With r2SCAN, we obtain for 4H-SiC, doped with 10^17 cm⁻³ Al, grown at 1950 °C with anion share 0.3 a log10 of the hole concentration in cm⁻³ of 16.73, an acceptor binding energy of 0.160 eV and a supersaturation (μ − μ_sat) of -2.09 eV.